First-principles data

DFT-PBEsol predicts that KSbO2 [C2/c] has a lowest optical phonon at the zone centre (negative if imaginary) of 62.02 cm⁻¹, a mean lattice thermal conductivity at 300 K of 1.665 W/(m K) and a mean lattice thermal conductivity at 300 K with a single isotope of each element of 1.668 W/(m K).